## clean W(110) surface, HfCl4 adsorbed on a full inhibitor layer of 1,2-ethanedithiol (bound by ethanedithiol → C2H5S2* + ½ H2; 3.4 per nm²), less one molecule per cell,, lateral cell area: 1.48 nm²
r²SCAN+rVV10 results
shortest Hf–W distance between the molecule and the surface (Hf in the molecule, W in the surface): 2.89 angstrom
smallest separation between an Hf atom of the molecule and an S atom of an inhibitor: 2.61 angstrom
vertical position of the precursor's Hf atom relative to the topmost non-hydrogen atom of the unperturbed layer, positive above: -1.1 angstrom
net QTAIM (Bader) charge of the adsorbed species: -0.69 e